First-principles data

PBEsol (partly with r2SCAN force constants) + T-matrix and Boltzmann transport run on α-Al2O3 [R-3c], N on O's site, neutral, 1 unpaired electron, 1e20 defects/cm³ (remark: the same calculation in r2SCAN missed its lab check; leaves out scattering by the defect's spin or reorientation) finished: in-plane (⊥ c) lattice thermal conductivity at 300 K = 35.1 W m-1 K-1, lattice thermal conductivity along the c axis at 300 K = 35.8 W m-1 K-1
r2SCAN + T-matrix and Boltzmann transport run on 4H-SiC [P6_3mc], chlorine replacing carbon, 4H phase, 1×10²⁰ cm⁻³ defects on C h sites, charge state +3, without free-carrier scattering, orientationally averaged (remark: this method missed its lab check on dopants that give free carriers) finished: κ_lat at 300 K with the defects modeled as pure mass disorder = 322 W m-1 K-1
HSE06 (partly with r2SCAN force constants) + T-matrix and Boltzmann transport run on zinc-blende BAs, hydrogen replacing arsenic, charge state -1, 1 unpaired electron, off-center H, free-carrier scattering neglected, defect concentration 1×10²⁰ cm⁻³ (remark: the same calculation in r2SCAN missed its lab check on dopants that give free carriers; leaves out scattering by the defect's spin or reorientation) finished: lattice thermal conductivity κ_L at 300 K for a boundary mean free path of 20 nm = 16.4 W m-1 K-1, lattice thermal conductivity κ_L at 300 K for a boundary mean free path of 100 nm = 35.3 W m-1 K-1, lattice thermal conductivity κ_L at 300 K for a boundary mean free path of 1000 nm = 58.4 W m-1 K-1
HSE06 (partly with r2SCAN force constants) + T-matrix and Boltzmann transport run on C [Fd-3m], interstitial Cu, charge +1, no free-carrier scattering, 1e20 defects/cm³ (remark: the same calculation in r2SCAN missed its lab check on dopants that give free carriers; may not be converged in the phonon mesh; from a small supercell, whose images affect the defect strongly) finished: LTC at 300 K with the defect modelled as massless and altering only the interatomic force constants = 392 W m-1 K-1
PBEsol (partly with r2SCAN force constants) + T-matrix and Boltzmann transport run on rhombohedral ZnInGaO4 [R3m], titanium replacing zinc, ordered structure, charge state +2, phonon-carrier scattering neglected, defect concentration 1×10²⁰ cm⁻³, directionally averaged (remark: the same calculation in r2SCAN missed its lab check on dopants that give free carriers; the defect's scattering is probably a little low; the real, disordered material conducts heat much less well) finished: lattice thermal conductivity κ_L at 300 K for a boundary mean free path of 20 nm = 4.84 W m-1 K-1, lattice thermal conductivity κ_L at 300 K for a boundary mean free path of 100 nm = 8.32 W m-1 K-1, lattice thermal conductivity κ_L at 300 K for a boundary mean free path of 1000 nm = 14.1 W m-1 K-1
HSE06 (partly with r2SCAN force constants) + T-matrix and Boltzmann transport run on wurtzite AlN [P63mc], Co on Al's site, neutral, 4 unpaired electrons, 1e20 defects/cm³, averaged over directions (remark: the same calculation in r2SCAN missed its lab check; leaves out scattering by the defect's spin or reorientation) finished: lattice thermal conductivity κ_L at 300 K for a boundary mean free path of 20 nm = 29.9 W m-1 K-1, lattice thermal conductivity κ_L at 300 K for a boundary mean free path of 100 nm = 63.0 W m-1 K-1, lattice thermal conductivity κ_L at 300 K for a boundary mean free path of 1000 nm = 107 W m-1 K-1
r2SCAN + T-matrix and Boltzmann transport run on α-GaN, copper interstitial, direction-averaged, q = +1, n_def = 1e20 cm⁻³, carrier-phonon scattering not included (remark: this method missed its lab check on dopants that give free carriers; the defect's scattering is probably a little low) finished: lattice thermal conductivity κ_L at 300 K for a boundary mean free path of 20 nm = 15.4 W m-1 K-1, lattice thermal conductivity κ_L at 300 K for a boundary mean free path of 100 nm = 32.2 W m-1 K-1, lattice thermal conductivity κ_L at 300 K for a boundary mean free path of 1000 nm = 59.4 W m-1 K-1
HSE06 (partly with r2SCAN force constants) + T-matrix and Boltzmann transport run on rock-salt MgO, phosphorus replacing oxygen, charge -1, defect conc. 1E20 cm-3, w/o free-carrier scattering (remark: the same calculation in r2SCAN missed its lab check on dopants that give free carriers) finished: κ_lat at 300 K with the defects modeled as pure mass disorder = 52.5 W m-1 K-1
HSE06 (partly with r2SCAN force constants) + T-matrix and Boltzmann transport run on B4 ZnO, iron replacing zinc, charge state +1, 5 unpaired electrons, free-carrier scattering neglected, defect concentration 1 × 10²⁰ cm⁻³, directionally averaged (remark: the same calculation in r2SCAN missed its lab check on dopants that give free carriers; the defect's scattering is probably a little low; leaves out scattering by the defect's spin or reorientation) finished: lattice thermal conductivity at 300 K with defect scattering from force-constant changes only = 50.7 W m-1 K-1
r2SCAN + T-matrix and Boltzmann transport run on beta-Ga2O3, chromium replacing gallium, Ga(oct) site, charge state 0, spin S = 3/2, [defect] = 1 × 10²⁰ cm⁻³, directional average (remark: this method missed its lab check; leaves out scattering by the defect's spin or reorientation) finished: κ_lat at 300 K with the defects modeled as pure mass disorder = 18.6 W m-1 K-1, lattice thermal conductivity at 300 K with defect scattering from force-constant changes only = 18.4 W m-1 K-1
HSE06 (partly with r2SCAN force constants) + T-matrix and Boltzmann transport run on Si-I, substitutional tellurium atom, charge state +1, 1 unpaired electron, free-carrier scattering neglected, defect concentration 1 × 10²⁰ cm⁻³ (remark: the same calculation in r2SCAN missed its lab check on dopants that give free carriers; leaves out scattering by the defect's spin or reorientation; from a small supercell, whose images affect the defect strongly) finished: lattice thermal conductivity κ_L at 300 K for a boundary mean free path of 20 nm = 13.2 W m-1 K-1, lattice thermal conductivity κ_L at 300 K for a boundary mean free path of 100 nm = 23.4 W m-1 K-1, lattice thermal conductivity κ_L at 300 K for a boundary mean free path of 1000 nm = 33.1 W m-1 K-1